Calculated properties

With hybrid DFT (HSE06), we obtain for ordered Sn0.5Si0.125Ge0.375 [R3m, no. 160] (remark: doubtful: it includes the strain energy of another functional's geometry) a formation energy from the elements of 0.12 eV per atom.
Calculations on GaInO4Sr [Imma, no. 74] with N12 (remark: doubtful: it includes the strain energy of another functional's geometry) yield a formation energy from the elements of -1.97 eV per atom.
With optPBE-vdW, we obtain for RhNiSi3Ge [P2/m] (remark: doubtful: it includes the strain energy of another functional's geometry) a formation energy from the elements of -0.23 eV per atom.
Calculations on Zn5S2SeTe2 [Cm] with hybrid DFT (HSE06) yield a formation energy from the elements of -0.76 eV per atom.